AuAgSn2 (P-3m1, no. 164)
functional: vdW-DF-cx
mean atomic volume: 23 Å³ per atom

Cr3WMo2N6 (Cm, no. 8)
functional: SevenNet-l3i5 (machine-learned potential)
mean atomic volume: 9 Å³ per atom

NaAgTe (Pnma, no. 62), pressurized to 8 GPa
functional: PBEsol+D3(BJ)
mean atomic volume: 20 Å³ per atom

BiSbSe2I2 (Pmn21)
functional: PBE+D3(BJ)
mean atomic volume: 31 Å³ per atom